First-principles data

At the PET-MAD-S 1.6 (machine-learned potential) level, TiNb2Mo3 (Cmmm) shows an average volume per atom of 17 Å³ per atom.